Mg at the Σ5(001) twist GB in fcc Cu (Cu-site substitution, solute areal density 3.13 nm⁻²) was studied in r2SCAN meta-GGA, where its nearest-neighbour Mg–Cu spacing (minimum) equals 2.69 Å, its Mg solute Bader net charge equals 1.59 e and its Δδ$_{n}$ (normal expansion, relative to clean GB) equals 0.14 Å.